DFT results

Q: What does rev-vdW-DF2 give for Mo(CH<sub>3</sub>NCH<sub>2</sub>)(N(CH<sub>3</sub>)<sub>2</sub>)/Mo(110)?
A: The r<sub>max</sub>(C–N), adsorbate-internal bonds is 1.48 Å.

Q: What does r2SCAN give for a Zn atom (bonded to 4 O; 2.90 Å from the defect) at interstitial H (charge +1; as a hydroxyl; nearest metals Zn at 2.5 Å, Ga at 2.7 Å, In at 2.8 Å, Zn at 2.9 Å and Zn at 3.0 Å) in low-density non-crystalline InGaZnO<sub>4</sub> (mass density 5.53 g/cm³) (remark: such values missed their lab check; a learned potential made the glass)?
A: The ⁶⁷Zn quadrupole coupling constant (C_Q) is 31.0 MHz and the EFG asymmetry parameter η is 0.49.